Simulation summary

## amorphous SiO$_{2}$ surface bearing 4.1 OH groups per nm², reaction O-H* + Si2H6 → O-SiH2(SiH3)* + H2, surface cell area 1.45 nm², p = 10 Pa
transition-state theory on HSE06-D3(BJ)//r2SCAN+rVV10 results
remark: not checked against measurements; one patch of a glass that a learned potential made; the slab has a lower form
log10 of the desorption rate constant of the gaseous product in s⁻¹ at 250 °C: 12.3

## amorphous Si$_{3}$N$_{4}$ surface with 4.3 NH$_{2}$ nm⁻² and 4.3 NH nm⁻², reaction N-H* + Ru(EtCp)2 → N-Ru(EtCp)* + EtCpH (Ru(EtCp)2 = bis(ethylcyclopentadienyl)ruthenium) at a full inhibitor layer of CF3COOH (bound by CF3COOH + NH2* → C2O2F3* + NH3; 3.4 per nm²), less one molecule per cell,, surface cell area 1.16 nm², p = 10 Pa
transition-state theory on r2SCAN+rVV10 results
remark: not checked against measurements; its edge-sharing tetrahedra may be unusually reactive; one patch of a glass that a learned potential made; the slab has a lower form; with estimated vibrations
log10 of the desorption rate constant of the gaseous product in s⁻¹ at 250 °C: 9.4
base-10 logarithm of the reactive sticking coefficient, 250 °C: -25.3

## amorphous WO$_{3}$ with 4.1 OH/nm² (model of the native oxide on W), reaction [C4H12NSi]H* + Hf(NMe2)4 → [C4H12NSi]Hf(NMe2)3* + HNMe2 (Hf(NMe2)4 = tetrakis(dimethylamido)hafnium) at a full inhibitor layer of bis(dimethylamino)dimethylsilane (bound by SiMe2(NMe2)2 + 2 H* → SiC4H13N* + C2H7N; 2.0 per nm²), less one molecule per cell,, surface cell area 1.46 nm², p = 10 Pa
transition-state theory on r2SCAN+rVV10 results
remark: not checked against measurements; one patch of a glass that a learned potential made; with estimated vibrations
log10 of the desorption rate constant of the gaseous product in s⁻¹ at 250 °C: 9.5
base-10 logarithm of the reactive sticking coefficient, 250 °C: -7.5

## amorphous Al2O3 with 7.2 OH per nm², reaction [C2H5O]* + Mo(NtBu)2(NMe2)2 → NMe2* + [C2H5O]Mo(NtBu)2(NMe2) (Mo(NtBu)2(NMe2)2 = bis(tert-butylimido)bis(dimethylamido)molybdenum) at a full inhibitor layer of ethanol (bound by EtOH + OH* → C2H5O* + H2O; 5.4 per nm²), 1.11 nm² cell, gas at 10 Pa
transition-state theory on ωB97M-V//r2SCAN+rVV10 results
remark: not checked against measurements; in the adsorbed product the ligand only bridges to the surface; one patch of a glass that a learned potential made; the slab has a lower form; with estimated vibrations
log10 of the desorption rate constant of the gaseous product in s⁻¹ at 250 °C: 12.9

## amorphous TiO2 with 4.1 OH per nm², reaction O-H* + MoO2Cl2 → O-MoO2Cl* + HCl at a full inhibitor layer of trimethoxy(propyl)silane (bound by Si(nPr)(OMe)3 + H* → SiC5H13O2* + CH4O; 2.0 per nm²), less one molecule per cell,, 1.46 nm² cell, gas at 10 Pa
transition-state theory on r2SCAN+rVV10 results
remark: not checked against measurements; one patch of a glass that a learned potential made; with estimated vibrations
log10 of the desorption rate constant of the gaseous product in s⁻¹ at 400 °C: 12.5
base-10 logarithm of the reactive sticking coefficient, 400 °C: -3.0

## Cu$_{2}$O(100) with bridging OH at an areal density of 5.6/nm², standing in for copper's native oxide, reaction C2H5O* → C2H4 + OH* at a full inhibitor layer of ethanol (bound by EtOH + OH* → C2H5O* + H2O; 5.6 per nm²), supercell area of 1.43 nm²
transition-state theory on r2SCAN+rVV10 results
remark: this method missed its lab check on layers' densities and losses
log10 of the desorption rate constant of the gaseous product in s⁻¹ at 250 °C: 13.0

## Ru (0001), bare, reaction C6H6N* + H2O → aniline + OH* at a full inhibitor layer of aniline (bound by aniline → C6H6N* + ½ H2; 1.9 per nm²), surface cell area 1.57 nm², p = 10 Pa
transition-state theory on r2SCAN+rVV10 results
remark: this method missed its lab check on layers' densities and losses
log10 of the desorption rate constant of the gaseous product in s⁻¹ at 250 °C: -10.4
base-10 logarithm of the reactive sticking coefficient, 250 °C: -18.2

## 2×1-reconstructed Si(100) with both atoms of each dimer terminated by one H apiece, reaction Si-H* + HfCp2Cl2 → Si-Cl* + HfH(C5H5)2Cl (HfCp2Cl2 = dichlorobis(cyclopentadienyl)hafnium), surface cell area 1.18 nm², p = 10 Pa
transition-state theory on optB88-vdW//r2SCAN+rVV10 results
remark: not checked against measurements
log10 of the desorption rate constant of the gaseous product in s⁻¹ at 250 °C: 12.6

## amorphous HfO$_{2}$ surface bearing 6.7 OH groups per nm², reaction [C4H9O3P]H* + HfI4 → [C4H9O3P]HfI3* + HI at a full inhibitor layer of butylphosphonic acid (bound by BuPO3H2 + OH* → PC4H10O3* + H2O; 3.3 per nm²), less one molecule per cell,, surface cell area 1.19 nm², p = 10 Pa
transition-state theory on r2SCAN+rVV10 results
remark: not checked against measurements; one patch of a glass that a learned potential made; with estimated vibrations
log10 of the desorption rate constant of the gaseous product in s⁻¹ at 250 °C: 8.2
base-10 logarithm of the reactive sticking coefficient, 250 °C: 0.0

## amorphous Ta2O5 with 4.7 OH per nm², reaction C4H10O3P* + H2 → BuPO3H2 + H* at a full inhibitor layer of butylphosphonic acid (bound by BuPO3H2 + OH* → PC4H10O3* + H2O; 4.7 per nm²), 1.27 nm² cell, gas at 10 Pa
transition-state theory on r2SCAN+rVV10 results
remark: this method missed its lab check on layers' densities and losses; one patch of a glass that a learned potential made; the reference surface relaxed to a lower form; the slab has a lower form
log10 of the desorption rate constant of the gaseous product in s⁻¹ at 250 °C: 1.9
base-10 logarithm of the reactive sticking coefficient, 250 °C: -21.2

## (3 NH$_{2}$ + 1 NH$_{3}$) per 4 top Al atoms on AlN(0001), reaction N-H* + Mo(NMe2)4 → N-Mo(NMe2)3* + HNMe2 (Mo(NMe2)4 = tetrakis(dimethylamido)molybdenum), surface cell area 1.00 nm², p = 10 Pa
transition-state theory on optB88-vdW//r2SCAN+rVV10 results
remark: not checked against measurements; a structure isn't fully relaxed; its electronic state is in doubt; the polar slab has an unscreened field
log10 of the desorption rate constant of the gaseous product in s⁻¹ at 250 °C: 12.6

## Cu (111), bare, reaction C11H19O2* + H2 → Hthd + H* at a full inhibitor layer of 2,2,6,6-tetramethyl-3,5-heptanedione (enol) (bound by Hthd → C11H19O2* + ½ H2; 1.3 per nm²), surface cell area 1.48 nm², p = 10 Pa
transition-state theory on r2SCAN+rVV10 results
remark: this method missed its lab check on layers' densities and losses
log10 of the desorption rate constant of the gaseous product in s⁻¹ at 250 °C: 7.1
base-10 logarithm of the reactive sticking coefficient, 250 °C: -6.5